Simulation summary

| crystal | theory | calculated smallest direct gap [eV] |
|---|---|---|
| lithium formate monohydrate (LiCH3O3) | r2SCAN+D4 | 5.911 |